Calculated properties

Q: What does r²SCAN give for Li3CdTi4Al4Ga4 (Fmm2)?
A: The mean distance from Li to its 12 nearest neighbours is 2.796 Å.